1. BaSrCd₂Bi₂H₂ [P4mm], 1/1 superlattice: hybrid DFT (HSE06) (remark: doubtful) extinction coefficient k at 589 nm 0.624